Computed values

formula; space group; case; functional; remark; result
Mo(110)-(2×1)-O (θ = 1/2, 3-fold hollow sites); -; C atom (bonded to 2 C and O) of intact adsorbed hexafluoroacetylacetone (enol), adsorbate coverage of 0.89 per nm²; RPBE ΔSCF on r²SCAN+rVV10 geometries; "its lab check passed, but had no case like this; at best metastable, as a reacted form is lower"; binding energy of the C 1s photoemission line (zero at the Fermi level, calibrated using one measured line) 285.80 eV
gas-phase abstraction Ni(acac)2 + CH3 → Ni(CH3C(O)CHC(CH2)O)(acac) + CH4; -; acac: acetylacetonate; transition-state theory with Eckart tunneling on ωB97M-V//ωB97X-D3(BJ); "not checked against measurements; a ground state's spin is unsure"; "log10 of the reaction efficiency k/k_coll at 100 °C in the high-pressure limit -9.2; log10 of the reaction efficiency k/k_coll at 200 °C in the high-pressure limit -8.3; log10 of the reaction efficiency k/k_coll at 300 °C in the high-pressure limit -7.7; log10 of the reaction efficiency k/k_coll at 400 °C in the high-pressure limit -7.2"
gas-phase dissociative ionization e⁻ + Co(allyl)(CO) → Co(allyl) + CO⁺ + 2 e⁻; -; -; ωB97M-V//ωB97X-D3(BJ); not checked against measurements; reaction threshold energy from thermochemistry at 0 K 15.90 eV
Si in place of one Pd atom in the top plane of the Pd(100) surface; -; -; RPBE on rescaled rev-vdW-DF2 geometries; the same calculation in rev-vdW-DF2 missed its lab check on pure metals; "substitutional energy of Si at the Pd site (μ_Si and μ_Pd from the pure solids) -2.19 eV; ΔE_seg (this site minus the equivalent site at 3.9 Å depth) -0.33 eV"
the reaction TaBr5* → TaBr4* + Br* on N-terminated ε-TaN(10-11); -; -; RPBE//rev-vdW-DF2; "it probably has a faster way to split; a reactant or product has no intact minimum"; transition-state level on the energy profile, with the gas-phase reactant as zero -2.34 eV
an adatom of Ti on free-standing monolayer GeS (puckered); -; -; rev-vdW-DF2; -; thermodynamically stable charge state with the Fermi level at mid-gap 0.00 e
gas-phase dissociative electron attachment e⁻ + Si(OH)(OtBu) → Si(OH) + OtBu⁻; -; -; CCSD(T)//ωB97X-D3(BJ); not checked against measurements; reaction threshold energy from thermochemistry at 0 K 3.04 eV
clean (010)-oriented NiSi surface (Pnma convention, b shorter than a and c); -; "Cl atom (in Cl2P; bonded to P) of reacted PCl3 (split into Cl2P (on Ni and Si) and Cl (on Si)), adsorbate coverage of 0.89 per nm²"; PBEsol ΔSCF on r²SCAN+rVV10 geometries; "not checked against measurements; the thin slab distorts; the surface is metastable, as it has a lower form; other products may be lower"; chemical shift of the chlorine 2p3/2 binding energy relative to chlorine bonded to phosphorus in PCl3 vapour, corrected by adding the work function of the adsorbate-free surface -2.62 eV
Os (osmium); P63/mmc; vacancy-assisted tungsten migration, replacing osmium, with an osmium-site vacancy as its partner; r²SCAN; not checked against measurements; "migration barrier within the (001) plane 3.26 eV; Em (3D), upper bound 3.38 eV; maximum saddle-point energy of the dopant-moving jumps, with the lowest dopant–vacancy pair as zero 2.47 eV; solute–vacancy binding enthalpy at 0 K (positive when the pair is bound) 0.03 eV"
HfCl4 adsorbed on zinc-blende ZnS(110), with one H2S for each top Zn, a third of them split into SH and H; -; molecularly adsorbed at 0.82 per nm²; ωB97M-V//r²SCAN+rVV10; "not checked against measurements; at best metastable, as a reacted form is lower in r2SCAN+rVV10"; adsorption energy, defined as E(adsorbate/surface) − E(surface) − E(free adsorbate) -1.08 eV
Hf_Al in CoAl(110) (Al/Co-terminated, site depth 4.1 Å); -; -; rev-vdW-DF2; -; "Hf height above the topmost atoms of the clean surface -4.07 Å; off-center displacement of Hf 0.05 Å; shortest Hf–Co distance 2.51 Å; shortest Hf–Al distance 2.87 Å; q_Bader(Hf) 1.21 e; maximum atomic displacement d_max in the host 0.12 Å"
a-AlF3; -; reaction Al* + F* + CH4(g) → Al(CH3)* + HF(g) at a top Al atom (originally bonded to 5 F), 1.39 nm² supercell; ωB97M-V//r²SCAN+rVV10; "not checked against measurements; one site of one small amorphous model"; energy of reaction for ligand uptake 1.86 eV